{"formula": "Sc3Pt3CuGe2(10-10) surface", "sg": "P-62m", "case": "22.7 Å film", "xc": "vdW-DF2", "DOS near E_F (about ±0.2 eV) [states/eV per atom]": 0.583}
{"formula": "B2 CoFe", "sg": "Pm-3m", "xc": "PBEsol", "DOS near E_F (about ±0.4 eV) [states/eV per atom]": 0.869, "DOS spin polarization near E_F [%]": -64.77, "largest atomic spin magnetic moment [Bohr magnetons]": 2.736, "experiment": "ordered moment 3 μB (CuZn type, for Fe, ordered state)"}
{"formula": "Pd4Se3S5", "sg": "P3m1", "xc": "rev-vdW-DF2", "remark": "doubtful: it includes the strain energy of another functional's geometry", "formation enthalpy [eV per atom]": -0.3}
{"formula": "TaCo2Ni", "sg": "R-3m", "case": "(0001) surface, 6.2 Å film", "xc": "HSE06", "remark": "doubtful: it includes the strain energy of another functional's geometry", "E_surf [J/m^2]": 1.8}
{"formula": "ScTi3Co4Ni4", "sg": "Cm", "xc": "PBEsol", "volume [Å^3/atom]": 12}
{"formula": "MnAl3(100) surface", "sg": "P4_2/mnm", "case": "15.5 Å film", "xc": "r²SCAN+rVV10", "calculated energy gap [eV]": 0.0, "experiment": "bulk MnAl3 (phase not stated): band gap 0 eV (metallic, no gap)"}
{"formula": "TaGaOCl4", "case": "sheet", "xc": "LDA", "calculated largest E_g near the Fermi energy [eV]": 1.978, "calculated HOMO-LUMO gap [eV]": 1.978}
{"formula": "RuRhZnSn", "sg": "F-43m", "xc": "PBEsol", "DOS near E_F (about ±0.4 eV) [states/eV per atom]": 0.362}
{"formula": "Cr2ZnC(11-20) surface", "sg": "R-3m", "case": "8.4 Å film", "xc": "PBEsol", "net magnetization [μB per atom]": 0.4}
{"formula": "Nb3MoRu2", "case": "(010) film, about 13 Å thick ({110} on the underlying cubic axes), with Ir for the outermost Ru", "xc": "PBEsol", "DOS near E_F (about ±0.2 eV) [states/eV per atom]": 0.650}
{"formula": "VPt4(100) surface", "sg": "I4/m", "case": "9.2 Å film", "xc": "r²SCAN+SOC", "remark": "doubtful: it includes the strain energy of another functional's geometry", "E_surf [J/m^2]": 2.5}
{"formula": "Ga8Sn", "sg": "I4/mmm", "xc": "PBEsol", "DOS near E_F (about ±0.2 eV) [states/eV per atom]": 0.385}
{"formula": "D022 TiAl3", "sg": "I4/mmm", "case": "Au at the Al position (Au_Al) (site 1 of 2), 1 in 27", "xc": "AM05", "DOS near E_F (about ±0.4 eV) [states/eV per atom]": 0.534}
{"formula": "Na2ZrCl6", "sg": "R-3", "case": "two-dimensional (2D) nanosheet, 1 layer", "xc": "MS-PBEl", "electron affinity (EA) [eV]": 4.1}
{"formula": "Ti5P3", "sg": "P6_3/mcm", "case": "vanadium at the Ti position (5-fold site), 1 in 20", "xc": "HSE06", "remark": "doubtful: the cell isn't fully relaxed", "DOS near E_F (about ±0.4 eV) [states/eV per atom]": 0.549}
{"formula": "Tl2RuCl2Br4(110) surface", "sg": "C2/m", "case": "11.3 Å film", "xc": "PBEsol", "DOS near E_F (about ±0.2 eV) [states/eV per atom]": 0.585, "DOS spin polarization near E_F [%]": -90.04, "largest atomic spin magnetic moment [Bohr magnetons]": 1.192}
{"formula": "CdSnO2", "sg": "Pmm2", "xc": "r²SCAN+D3(BJ)", "lattice constant a [angstrom]": 3.814, "unit-cell parameter b [angstrom]": 11.09, "cell length c [angstrom]": 4.776}
{"formula": "Ta3NbPt12", "sg": "Fmm2", "xc": "PET-OMat-S (machine-learned potential)", "bulk modulus K [GPa]": 253}
{"formula": "LaGa2Si2", "sg": "P-3m1", "case": "As at the Si position (As_Si), 1 in 18", "xc": "r²SCAN+SOC", "ΔE_sub [eV]": -0.8}
{"formula": "Ni3Al2", "sg": "Fdd2", "case": "Pd at the Ni position (Pd_Ni) (site 1 of 2), 1 in 18", "xc": "HSE06", "DOS near E_F (about ±0.4 eV) [states/eV per atom]": 0.357}
{"formula": "CdHgSeTe", "sg": "Cm", "xc": "PBEsol", "formation enthalpy [eV per atom]": -0.3}
{"formula": "NbOBrI2", "sg": "C2", "case": "neutral missing Br atom (v_Br), 30-atom cell", "xc": "PBEsol", "remark": "doubtful: differences from other cells or methods may come from unequal k-meshes, smearings or other settings", "largest atomic spin magnetic moment [Bohr magnetons]": 0.413}
{"formula": "anatase TiO2", "sg": "I41/amd", "case": "La substituting for Ti, 1 in 10", "xc": "r²SCAN+rVV10", "net spin magnetisation per cell [Bohr magnetons]": 1, "largest atomic spin magnetic moment [Bohr magnetons]": 0.201}
{"formula": "Cd4Hg3Te7", "sg": "C2", "case": "Se at the Te position (Se_Te) (site 5 of 7), 1 in 14", "xc": "vdW-DF-C09", "calculated HOMO-LUMO gap [eV]": 0.000}
{"formula": "BiSb3Te6", "sg": "P21/m", "case": "(010) surface, 6.4 Å film", "xc": "PBEsol", "nearest-neighbor distance averaged over all atoms [angstrom]": 2.863, "extent of the slab's atomic coordinates along the surface normal [angstrom]": 6.432, "minimum interatomic distance [angstrom]": 2.762}
{"formula": "Zr4IrPt(101) surface", "sg": "P4/mcc", "case": "8.4 Å film", "xc": "optB88-vdW", "vacuum work function [eV]": 3.3}
{"formula": "TiRhPtZn(100) surface", "sg": "I-4m2", "case": "8.0 Å film", "xc": "vdW-DF2", "vacuum work function [eV]": 4.9}
{"formula": "W5Mo", "sg": "P4/mmm", "xc": "BEEF-vdW", "DOS near E_F (about ±0.4 eV) [states/eV per atom]": 0.495}
{"formula": "InGaAl2P2Sb2(010) surface", "sg": "Cm", "case": "4.1 Å film", "xc": "r2SCAN", "E_vac − E_VBM [eV]": 5.5}
{"formula": "Pt2Cu", "sg": "P-1", "xc": "HISS", "DOS near E_F (about ±0.4 eV) [states/eV per atom]": 0.494}
{"formula": "Hf2ScNb5C8", "sg": "P1", "case": "close pair", "xc": "PET-MAD-S 1.6 (machine-learned potential)", "pair interaction energy E_int (negative values indicate attraction) [eV]": -0.091}
{"formula": "LuSc3Ge4", "sg": "Cm", "xc": "PBEsol", "DOS near E_F (about ±0.4 eV) [states/eV per atom]": 0.495, "G_H [GPa]": 62.34, "polycrystalline Young's modulus (Hill) [GPa]": 153.9, "maximum zone-centre phonon frequency ω_max of the modelled cell [cm^-1]": 260.6, "ScGe–LuGe mixing energy (Cmcm endmembers as reference) [meV/atom]": 6.963, "Poisson's ratio (Voigt–Reuss–Hill average)": 0.235}